DFT results

Compound & Symmetry & Case & Theory & Remark & Result \\
\hline
NaSi$_{4}$As$_{5}$ & P2$_{1}$/m, no. 11 & - & r2SCAN+rVV10 & - & computed E$_{g}$ 0.71 eV \\
Ni4N & Pm-3m & - & r2SCAN & the magnetic order is undecided & maximum local moment m$_{max}$ 1.00 μB; J$_{s}$ 0.19 T; Fermi-level spin polarization magnitude 42 %; energy change from FM to the most stable non-FM ordering -21 meV per magnetic atom \\
SrPd5Pt3TlSi8 & P1 & - & r2SCAN & - & V/N 17.9 Å³ per atom \\
Bi2Fe4O9 & Pbam & (110) surface & r2SCAN & - & surface formation energy 0.95 J m-2 \\
ZrTe$_{2}$O$_{8}$ & C2/m, no. 12 & - & r2SCAN & - & mass density 5.48 g/cc; decomposition energy ΔE$_{d}$ (compound minus competing phases) 103 meV per atom; cohesive energy E$_{c}$ 4.61 eV per atom \\
ZnCu$_{2}$SiTe$_{4}$ & I$\bar{4}$, no. 82 & interstitial H & the study of a defect (r2SCAN, against HSE06's band edges) & - & energy of formation of the defect with the Fermi energy at the gap centre, in the growth limit that favours it 1.61 eV \\
RbSeS & P$\bar{1}$, no. 2 & - & r2SCAN+rVV10 & - & shear modulus μ 5 GPa; elastic modulus 14 GPa \\
V$_{4}$Ti$_{5}$C$_{6}$ & P2$_{1}$/m, no. 11 & (101)-oriented surface & r2SCAN & - & surface formation energy 2.15 J m-2 \\
W$_{2}$CdCaO$_{8}$ & I$\bar{4}$, no. 82 & - & the study of doping limits (r2SCAN, against HSE06's band edges) & - & VBM-referenced Fermi energy at the hole-doping limit 1.68 eV \\
V$_{2}$Te & Pmmn, no. 59 & - & r2SCAN & - & V/N 18.0 Å³ per atom \\
SnHfN$_{2}$ & R3m, no. 160 & - & r2SCAN+rVV10 & - & net magnetic moment μ 0.00 μ_B/atom \\
Ni$_{4}$LaB & P6/mmm, no. 191 & - & r2SCAN & - & incompressibility 154 GPa \\
celestine (SrSO$_{4}$) & Pnma, no. 62 & - & HSE06 & - & net magnetic moment μ 0.00 μ_B/atom \\
ordered Na$_{0.25}$Li$_{0.75}$TiB$_{3}$ & R$\bar{3}$m, no. 166 & - & r2SCAN & - & ΔE$_{f}$ -0.73 eV per atom \\
MgSi7P2 & I-4m2 & neutral Mg vacancy & r2SCAN & - & vacancy-induced change in total magnetic moment 0.00 μB \\
AlScTe$_{3}$Cl & P$\bar{3}$m1, no. 164 & - & r2SCAN+D4 & - & mass density 4.32 g/cc; decomposition energy ΔE$_{d}$ (compound minus competing phases) 124 meV per atom; density of states at the Fermi level 0.36 per eV per atom \\